decomposition of surface-bound CH₃NH₂ to surface-bound CH₂NH₂ and hydrogen adatom on Mo(110) by harmonic transition-state theory on RPBE//rev-vdW-DF2 => log10 of the forward rate constant in s⁻¹ (200 °C) 4.0, log10 of the forward rate constant in s⁻¹ (300 °C) 5.4, log10 of the forward rate constant in s⁻¹ (400 °C) 6.4, log10 of the backward rate constant in s⁻¹ (300 °C, per site at unit coverages) 2.8, log10 of the reaction probability per collision from the gas (300 °C) -5.8
the reaction CH3C(CH2)CH3* → CH3C(CH)CH3* + H* on Ru(10-11) by harmonic transition-state theory on RPBE//rev-vdW-DF2 => log10 of the forward rate constant in s⁻¹ (200 °C) 10.4, log10 of the forward rate constant in s⁻¹ (300 °C) 10.9, log10 of the forward rate constant in s⁻¹ (400 °C) 11.3, log10 of the backward rate constant in s⁻¹ (300 °C, per site at unit coverages) 6.8, log10 of the reaction probability per collision from the gas (300 °C) -3.4
decomposition of surface-bound SiH₂Cl to surface-bound SiHCl and hydrogen adatom on Rh(211) by harmonic transition-state theory on RPBE//rev-vdW-DF2 (remark: a bond is so stretched that an adsorbate may be little more than its pieces) => log10 of the forward rate constant in s⁻¹ (200 °C) 12.9, log10 of the forward rate constant in s⁻¹ (300 °C) 12.9, log10 of the forward rate constant in s⁻¹ (400 °C) 12.9